Computed values

compound; space group; theory; remark; result
C14H28N2O4; P-1; r2SCAN+rVV10; -; "rigidity modulus 5.8 GPa; elastic modulus 15.4 GPa; Poisson's ratio ν 0.33; mass per unit volume 1.26 g/cm^3; B 13.7 GPa; universal elastic anisotropy (AU) 2.1"
Zn3CuTi4; P4/mmm; DFT (r2SCAN); -; "mean atoms-in-molecules (AIM) basin volume for Ti 12.0 Å³; mean atoms-in-molecules (AIM) basin volume for Cu 18.0 Å³; mean atoms-in-molecules (AIM) basin volume for Zn 18.2 Å³"
DyBiBr6; C2; r2SCAN+rVV10 shifted to the HSE06 gap; 4f levels left out; "direct optical absorption onset E_onset at 1 μm⁻¹ 4.44 eV; calculated absorption edge offset above Eg 0.04 eV; direct optical absorption onset E_onset at 10 μm⁻¹ 4.52 eV; coefficient of direct absorption for 589 nm light 0.00 per μm; theoretical maximum power conversion efficiency of a 0.5 μm thick solar cell from direct absorption 0.0 %"
Sr3Ag3Au2; Cmcm; DFT (r2SCAN); -; "Ag 4d orbital occupancy per atom 9.9; band center ε_4d − EF of occupied Ag states -4.96 eV; Au 5d orbital occupancy per atom 9.9; band center ε_5d − EF of occupied Au states -4.56 eV"
Mn3Fe3P4O16; P21; r2SCAN+U; -; "mean Bader charge on manganese atoms 1.59 e; mean Bader charge on iron atoms 1.53 e; mean Bader charge on phosphorus atoms 3.88 e; mean Bader charge on oxygen atoms -1.55 e"
Au10Mg; C2/m; DFT (r2SCAN); -; "mean Bader charge on magnesium atoms 1.66 e; mean Bader charge on gold atoms -0.17 e"
K10O3I4; I4/mmm; r2SCAN+rVV10; -; V/N 30.9 A^3/atom
Pd5Cu2Si; Pbam; DFT (r2SCAN); -; V/N 13.7 A^3/atom
ScZr4Pd5; P4/mmm; DFT (r2SCAN); -; "Sc 3d orbital occupancy per atom 1.7; band center ε_3d − EF of occupied Sc states -2.50 eV; Zr 4d orbital occupancy per atom 2.9; band center ε_4d − EF of occupied Zr states -2.36 eV; Pd 4d orbital occupancy per atom 9.2; band center ε_4d − EF of occupied Pd states -3.80 eV"
Rb6Te2O9; C2/c; DFT (r2SCAN); -; V/N 20.8 A^3/atom
Sn2Zn2As3P; C2; r2SCAN+rVV10; -; "density of states effective mass for electrons 0.048 m₀; Nc at room temperature 2.6e+17 per cm³; energy difference between the first and second conduction bands 0.76 eV; effective mass of a hole (m*h) 0.36 m₀; hole DOS effective mass 0.71 m₀; VB effective density of states at room temperature 1.5e+19 per cm³"
LiGeSe2; P-1; DFT (r2SCAN); -; "elastic constant C11 33.6 GPa; elastic constant C12 10.1 GPa; elastic constant C13 9.9 GPa; elastic constant C22 39.9 GPa; elastic constant C23 22.0 GPa; elastic constant C33 54.1 GPa"